beta-BiFeO₃; r2SCAN+U; energy above the convex hull 23 meV per atom; density ρ 8.64 g/cm³; formation energy with SOC -1.415 eV atom⁻¹; vs experiment: BiFeO3 (R3c): density = 8.37 g/cm³
YBi₁₅O₂₄ (Pm, monoclinic); r2SCAN meta-GGA; energy above the convex hull 34 meV per atom; E_coh 4.08 eV atom⁻¹; density ρ 8.78 g/cm³; formation energy with SOC -1.256 eV atom⁻¹